Calculated properties

DFT-PBEsol run on C40 Sn2Hf (0001), thickness t = 7.7 Å (remark: doubtful: it includes the strain energy of another functional's geometry) finished: surface energy = 1.4 J/m²
DFT-PBEsol run on orthorhombic IrCo5 intermetallic (Cmmm), (0 1 0) surface plane, thickness t = 15.8 Å finished: surface energy = 3.0 J/m²
PET-OMat-S (machine-learned potential) run on cubic EuB6 (europium hexaboride) (Pm-3m), (1 1 0) surface plane, thickness t = 8.8 Å finished: surface energy = 2.6 J/m²
DFT (r2SCAN) run on KNi2S2 (I4/mmm), (101) surface, 11.0 Å film (remark: doubtful: it includes the strain energy of another functional's geometry) finished: surface energy = 0.4 J/m²
DFT-PBEsol run on Ge2SiN4 (P21/m), (010) surface, 4.6 Å film (remark: doubtful: it includes the strain energy of another functional's geometry) finished: surface energy = 2.4 J/m²
DFT (r2SCAN) run on monoclinic hafnium titanium nitride (HfTi5N6) (C2/m), (1 0 0) surface plane, thickness t = 4.5 Å (remark: doubtful: it includes the strain energy of another functional's geometry) finished: surface energy = 3.1 J/m²
r2SCAN+D3(BJ)-ATM run on Li2TiF6 (P42/mnm), (001) surface, 13.6 Å film finished: surface energy = 0.4 J/m²
SevenNet-l3i5 (machine-learned potential) run on rhombohedral ZrHfCN (11-20) (R3m), thickness t = 4.9 Å finished: surface energy = 2.9 J/m²
DFT-PBE run on hcp scandium (0001) (P63/mmc), thickness t = 15.3 Å (remark: doubtful: it includes the strain energy of another functional's geometry) finished: surface energy = 1.3 J/m²
DFT (r2SCAN) run on orthorhombic IrSbTe (1 0 0) (Pca21), thickness t = 6.4 Å (remark: doubtful: it includes the strain energy of another functional's geometry) finished: surface energy = 1.0 J/m²
PET-OMat-S (machine-learned potential) run on Pt2Ni3 (C2/m), (001) surface, 4.2 Å film finished: surface energy = 2.1 J/m²
DFT-PBE run on TiB (Pnma), (001) surface, 9.1 Å film (remark: doubtful: it includes the strain energy of another functional's geometry) finished: surface energy = 3.1 J/m²
EAM (force field) run on 4H-Ag (P63/mmc), (10-10) surface, 10.2 Å film finished: surface energy = 0.7 J/m²; vs measured: Ag (Fm-3m): mean surface energy 1.14 J/m² (crystal-vapour)
DFT-PBE run on monoclinic GaAlO3 (C2/m), (001) surface, 11.1 Å film (remark: doubtful: it includes the strain energy of another functional's geometry) finished: surface energy = 1.2 J/m²
r2SCAN+D3(BJ) run on α-dirhodium trioxide (0001), thickness t = 4.7 Å finished: surface energy = 1.9 J/m²
DFT (LDA) run on tetragonal Pb2SSe (1 1 0) (P4/mmm), thickness t = 6.0 Å (remark: doubtful: it includes the strain energy of another functional's geometry) finished: surface energy = 0.2 J/m²